Computed values

| crystal | space group | theory | refractive index at long wavelengths | electronic permittivity | refractive index at 589 nm | birefringence at long wavelengths | birefringence at 589 nm | Abbe number |
|---|---|---|---|---|---|---|---|---|
| RbScSiO4 | P2_1/m, #11 | r2SCAN shifted to the HSE06 gap | 1.69 | 2.86 | 1.71 | 0.058 | 0.060 | 51 |
| Sr3P3O10Cl | Pnma, #62 | r2SCAN shifted to the HSE06 gap | 1.64 | 2.69 | 1.65 | 0.022 | 0.023 | 72 |